Calculated properties

DFT (r2SCAN) run on Cu2LaB2C(101) (No. 139) finished: γ_surf = 1.43 J m⁻²
DFT (r2SCAN) run on HfO2: monoclinic HfO2 with 3 H added, in charge state +1, structure ceb33f finished: energy referenced to the starting point = -0.83 eV
DFT (r2SCAN) run on Cu5La4BaO15 (No. 83) finished: net spin moment = 0.00 Bohr magnetons per atom
DFT (r2SCAN) run on Fe2Gd2I (No. 187) (remark: the magnetic order is undecided) finished: maximum on-site magnetic moment = 7.40 μ_B, magnetic polarization J = 1.06 T, absolute spin polarisation at the Fermi level = 53 %, energy of the lowest non-ferromagnetic order relative to the ferromagnetic state = -130 meV per magnetic atom
DFT (r2SCAN) run on MnThGe3 (No. 107) finished: net spin moment = 0.29 Bohr magnetons per atom
DFT (r2SCAN) run on TiHf2O3 (No. 189) finished: net spin moment = 0.00 Bohr magnetons per atom
r2SCAN+U ΔSCF, scaled to measurement run on LiSrBr2Cl (Pnma) finished: estimated energy of the first 4f–5d absorption band of Eu²⁺ = 3.14 eV
r2SCAN+rVV10 run on KBCl4 (No. 63) finished: net spin moment = 0.00 Bohr magnetons per atom